[HSE06] monoclinic zirconia [P2_1/c], complex formed by a Sr atom occupying a Zr lattice site and an O vacancy defect, charge +1, spin 1/2, on the O site with 3 Zr at a mean 2.09 Å, about C1 symmetry, nucleus: Zr with 7 O at 2.02 to 2.38 Å, 2.34 Å from the atom with the most spin (remark: this charge is never the stable one; the isotropic part is numerically unsure by about 3 MHz; the isotropic part lacks core polarization): ⁹¹Zr Fermi contact term A_iso = 11.4 MHz
[r²SCAN on HSE06 geometries] ordered Hf0.5Zr0.5O2 [Pc], Sr atom occupying a Hf lattice site, polar orthorhombic phase, Hf and Zr in alternate (001) planes, charge -1, spin 1/2, about C1 symmetry, nucleus: Zr with 7 O at 2.01 to 2.35 Å, 2.1 Å from the atom with the most spin (remark: this charge is never the stable one; the isotropic part is numerically unsure by about 3 MHz; the isotropic part lacks core polarization; in a test radical the isotropic part was over 25% off the all-electron value): ⁹¹Zr Fermi contact term A_iso = 12.1 MHz